First-principles data

When monoclinic TiMoS4 (Cm, no. 8) is calculated with LDA, the density of states within about 0.2 eV of the Fermi level is 0.573 states/eV per atom. When YZrNO2 (Pmma) is calculated with GGA-PBEsol, the volume is 13.7 Å³/atom. We ran HSEsol on trigonal W3MoS4Se4 (P3m1, no. 156) (biaxially strained by -3% in the (0001) plane) and found that its computed band gap is 1.29 eV. We ran r²SCAN on tetragonal MnFePt6 (P4/mmm, no. 123) (+0.5% axial strain in the [110] direction) and found that its lattice constant a is 3.905 Å, its lattice constant c is 7.810 Å, its density is 17.87 g/cm³, its mean distance to the nearest neighbour is 2.743 Å, its shortest distance from Pt to its first shell of neighbours is 2.740 Å and its longest distance from Pt to its first shell of neighbours is 2.783 Å.